{"compound": "Ag2SrBaAsSb", "space_group": "Imm2, No. 44", "method": "r2SCAN", "average distance from Sr to its 12 nearest neighbors [Å]": 3.502}
{"compound": "Mo3Ta2 (110)", "space_group": "P4/mmm, No. 123", "system": "thickness t = 6.7 Å", "method": "HSE06", "work function Φ [eV]": 4.75}
{"compound": "Ti4NO", "space_group": "I4_1md, No. 109", "method": "vdW-DF3-opt1", "calculated bandgap energy [eV]": 0.00}
{"compound": "Fe7Ir", "space_group": "I4/mmm", "system": "neutral Ir vacancy, 32-atom cell", "method": "LDA", "density of electronic states g(E) within roughly 0.4 eV on either side of the Fermi level [states/eV per atom]": 1.079, "near-E_F spin polarization [%]": 6.29, "net μ_spin per cell [Bohr magnetons]": 68.97, "maximum site-projected spin moment [Bohr magnetons]": 2.510}
{"compound": "Zn2Co2Ir2TiZr", "space_group": "P-4m2, No. 115", "system": "substitutional Na impurity at the Zr site, sublattice concentration 1/4", "method": "HISS", "density of electronic states g(E) within roughly 0.4 eV on either side of the Fermi level [states/eV per atom]": 0.266}
{"compound": "AlIn5N2As4", "space_group": "P3m1, No. 156", "system": "substitutional Sn impurity at the As site (site 1 of 4), sublattice concentration 1/12", "method": "r2SCAN", "density of electronic states g(E) within roughly 0.4 eV on either side of the Fermi level [states/eV per atom]": 0.125}
{"compound": "SnSc6MgN8", "space_group": "P-42m, No. 111", "system": "substitutional Bi impurity at the Sn site, sublattice concentration 1/4", "method": "HSE06", "calculated largest E_g near the Fermi energy [eV]": 1.084, "calculated E_LUMO − E_HOMO [eV]": 0.895, "net μ_spin per cell [Bohr magnetons]": 1, "maximum site-projected spin moment [Bohr magnetons]": 0.177}
{"compound": "Al4NiCoRu2", "space_group": "P4/mmm, No. 123", "system": "substitutional Mn impurity at the Ru site (site 1 of 2), sublattice concentration 1/8", "method": "PBEsol", "density of electronic states g(E) within roughly 0.4 eV on either side of the Fermi level [states/eV per atom]": 0.368, "near-E_F spin polarization [%]": -21.78, "net μ_spin per cell [Bohr magnetons]": 1.696, "maximum site-projected spin moment [Bohr magnetons]": 1.747}
{"compound": "AgAu2Mn", "space_group": "I-4m2, No. 119", "method": "LDA", "density of electronic states g(E) within roughly 0.4 eV on either side of the Fermi level [states/eV per atom]": 0.429, "near-E_F spin polarization [%]": -34.73, "maximum site-projected spin moment [Bohr magnetons]": 4.123}
{"compound": "AlZnTi2 (110)", "space_group": "P4/mmm, No. 123", "system": "thickness t = 5.9 Å", "method": "HSE06", "calculated bandgap energy [eV]": 0.00}
{"compound": "Zn4Cd2S3Se3", "space_group": "Pm, No. 6", "system": "substitutional Hg impurity at the Zn site (site 1 of 4), sublattice concentration 1/8", "method": "HSE06", "remark": "doubtful: it includes the strain energy of another functional's geometry", "substitutional energy [eV]": 1.29}
{"compound": "InZrSc", "space_group": "P6_3/mmc, No. 194", "system": "substitutional Zn impurity at the In site, sublattice concentration 1/12", "method": "PBEsol", "remark": "doubtful: the cells may differ in a second way, such as a distortion that only some of them made, so their differences needn't come from the stated change", "density of electronic states g(E) within roughly 0.4 eV on either side of the Fermi level [states/eV per atom]": 1.207}
{"compound": "ZnCa3Sr (010)", "space_group": "Cm, No. 8", "system": "thickness t = 8.2 Å", "method": "HSE06", "density of electronic states g(E) within roughly 0.2 eV on either side of the Fermi level [states/eV per atom]": 1.020}
{"compound": "VNICl3", "system": "nanosheet", "method": "r2SCAN", "calculated largest E_g near the Fermi energy [eV]": 1.392, "calculated E_LUMO − E_HOMO [eV]": 1.392}
{"compound": "Pb2MgSSe2", "space_group": "P3m1, No. 156", "method": "PBEsol", "remark": "doubtful: the gap is so narrow that the bands may be inverted", "CBM effective mass [mₑ]": 0.23}
{"compound": "ZrAgAl", "space_group": "P63/mmc", "system": "(11-20) surface, 6.8 Å film", "method": "HSE06", "density of electronic states g(E) within roughly 0.2 eV on either side of the Fermi level [states/eV per atom]": 0.787}